First-principles data

Formula, Symmetry, Method, Result, expt.
gamma-Cu2V2O7, -, r2SCAN meta-GGA, mean phonon frequency (Cu) 198 cm-1; mean phonon frequency (V) 404 cm-1; mean phonon frequency (O) 435 cm-1, -
orthorhombic La2AgAlTe5, "Cmc2_1, orthorhombic", r²SCAN+rVV10, mean phonon frequency (Ag) 58 cm-1; mean phonon frequency (La) 94 cm-1; mean phonon frequency (Al) 269 cm-1; mean phonon frequency (Te) 98 cm-1, -
tetragonal NbOBr3, "P-42_1m, tetragonal", r²SCAN+rVV10, mean phonon frequency (Nb) 216 cm-1; mean phonon frequency (O) 418 cm-1; mean phonon frequency (Br) 114 cm-1, -
monoclinic Ge(TeO3)2, "P2_1/c, monoclinic", r2SCAN meta-GGA, mean phonon frequency (Ge) 279 cm-1; mean phonon frequency (Te) 181 cm-1; mean phonon frequency (O) 467 cm-1, -
orthorhombic Y2Te2S, "Ibam, orthorhombic", r²SCAN+rVV10, mean phonon frequency 139 cm-1; Debye temperature of the mean phonon frequency 266 K; widest phonon gap 0 cm-1; zero point energy 25.8 meV/atom; isochoric specific heat at 298 K 0.256 J/(g K), -
LiAlSi2O6, C2/c, r2SCAN meta-GGA, mean phonon frequency (Li) 292 cm-1; mean phonon frequency (Al) 413 cm-1; mean phonon frequency (Si) 605 cm-1; mean phonon frequency (O) 535 cm-1, -
monoclinic FeAsP, "P2_1/c, monoclinic", r2SCAN meta-GGA, mean phonon frequency (Fe) 289 cm-1; mean phonon frequency (As) 213 cm-1; mean phonon frequency (P) 341 cm-1, -
trigonal RbKCd2P2, "P-3m1, trigonal", r²SCAN+rVV10, mean phonon frequency (Rb) 75 cm-1; mean phonon frequency (K) 114 cm-1; mean phonon frequency (Cd) 103 cm-1; mean phonon frequency (P) 218 cm-1, -
Ca2B2O5, P212121, r2SCAN meta-GGA, mean phonon frequency (Ca) 226 cm-1; mean phonon frequency (B) 903 cm-1; mean phonon frequency (O) 492 cm-1, -
Ag3O, P-31m, r2SCAN meta-GGA, mean phonon frequency (Ag) 110 cm-1; mean phonon frequency (O) 300 cm-1, -
KNH2SO3, Pbcm, r2SCAN meta-GGA, mean phonon frequency (K) 122 cm-1; mean phonon frequency (N) 613 cm-1; mean phonon frequency (H) 1732 cm-1; mean phonon frequency (S) 660 cm-1; mean phonon frequency (O) 485 cm-1, -
orthorhombic CuMnZrS4, "Imma, orthorhombic", r2SCAN meta-GGA, mean phonon frequency 196 cm-1; Debye temperature of the mean phonon frequency 376 K; widest phonon gap 0 cm-1; zero point energy 36.4 meV/atom; isochoric specific heat at 298 K 0.474 J/(g K), -
monoclinic SrGaTaO5, "C2/c, monoclinic", r2SCAN meta-GGA, mean phonon frequency (Sr) 134 cm-1; mean phonon frequency (Ga) 257 cm-1; mean phonon frequency (Ta) 179 cm-1; mean phonon frequency (O) 446 cm-1, -
orthorhombic CuPtPS2, "Cmc2_1, orthorhombic", r2SCAN meta-GGA, mean phonon frequency (Cu) 138 cm-1; mean phonon frequency (Pt) 148 cm-1; mean phonon frequency (P) 369 cm-1; mean phonon frequency (S) 301 cm-1, -
rhombohedral CoAlO3, "R-3, rhombohedral", r²SCAN+U, mean phonon frequency (Co) 359 cm-1; mean phonon frequency (Al) 425 cm-1; mean phonon frequency (O) 552 cm-1, -
monoclinic InBr3, "C2/m, monoclinic", r²SCAN+rVV10, mean phonon frequency (In) 123 cm-1; mean phonon frequency (Br) 111 cm-1, -
rhombohedral Mg2InSbO6, "R3, rhombohedral", r2SCAN meta-GGA, mean phonon frequency (Mg) 331 cm-1; mean phonon frequency (In) 175 cm-1; mean phonon frequency (Sb) 243 cm-1; mean phonon frequency (O) 460 cm-1, -
monoclinic AlV3O9, "C2/c, monoclinic", r2SCAN meta-GGA, mean phonon frequency (Al) 373 cm-1; mean phonon frequency (V) 421 cm-1; mean phonon frequency (O) 442 cm-1, -
monoclinic Sr2ZnRhO6, "P2_1/c, monoclinic", r2SCAN meta-GGA, mean phonon frequency (Sr) 125 cm-1; mean phonon frequency (Zn) 174 cm-1; mean phonon frequency (Rh) 260 cm-1; mean phonon frequency (O) 372 cm-1, -
rhombohedral InAl(BO3)2, "R-3, rhombohedral", r2SCAN meta-GGA, mean phonon frequency (In) 169 cm-1; mean phonon frequency (Al) 408 cm-1; mean phonon frequency (B) 915 cm-1; mean phonon frequency (O) 550 cm-1, -
trigonal YFeTeO6, "P-31c, trigonal", r²SCAN+U, mean phonon frequency (Y) 168 cm-1; mean phonon frequency (Fe) 259 cm-1; mean phonon frequency (Te) 259 cm-1; mean phonon frequency (O) 457 cm-1, -
rhombohedral Ca3RuO6, "R-3, rhombohedral", r2SCAN meta-GGA, mean phonon frequency 331 cm-1; Debye temperature of the mean phonon frequency 635 K; widest phonon gap 23 cm-1; zero point energy 61.5 meV/atom; isochoric specific heat at 298 K 0.626 J/(g K), -
trigonal CaAl2Si2, "P-3m1, trigonal", r2SCAN meta-GGA, mean phonon frequency 248 cm-1; Debye temperature of the mean phonon frequency 476 K; widest phonon gap 25 cm-1; zero point energy 46.1 meV/atom; isochoric specific heat at 298 K 0.728 J/(g K), "Debye temperature 390 K (CaAl2Si2 type, calorimetric, relaxation calorimetry)"
rhombohedral IrTe6I3, "R-3c, rhombohedral", r²SCAN+rVV10, mean phonon frequency (Ir) 139 cm-1; mean phonon frequency (Te) 117 cm-1; mean phonon frequency (I) 67 cm-1, -